compound  symmetry  system  functional  calculated band gap [eV]  experiment
Mg2AlGa3O8  Cm  -  WC  3.30  -
monoclinic germanium ditelluride  P2_1/c  at 6 GPa  HSE12  0.00  GeTe2 (amorphous): optical gap = 0.85 eV (film, as-deposited by vacuum evaporation, Tauc plot)
orthorhombic PtK2S2  Cmc2_1  -  GW (G0W0 from PBE)  2.59  -
cubic SbRh3  Pm-3m  +2.4% biaxial strain in the (001) plane  HISS  0.00  -